Computed values

the gas-phase reaction SeMe(NMe2) → SeMe + NMe2 was studied in ωB97M-V//PBE0-D3(BJ) (remark: not checked against measurements), where its bond dissociation enthalpy at 298 K equals 196.4 kJ mol⁻¹, its ΔG (298 K, 1 bar) equals 144 kJ mol⁻¹, its ΔG (500 K, 1 bar) equals 108 kJ mol⁻¹ and its ΔG (700 K, 1 bar) equals 73 kJ mol⁻¹. Within ωB97X-D3(BJ), the encounter complex of Al(CH$_{3}$)$_{2}$Cl and SiF$_{2}$ preceding the gas-phase insertion that yields Al(SiClF$_{2}$)(CH$_{3}$)$_{2}$ (singlet) is found to have a ΔS with respect to the free reactants at 298 K and 1 bar of -167.6 J/(mol K), a length of the additional Al-F bond between the two reactants of 1.87 angstrom, an Al-F Mayer bond order (extra bond between the reactants) of 0.50 and an overall charge on the first reactant's atoms by Hirshfeld (stockholder) partitioning of 0.03 e.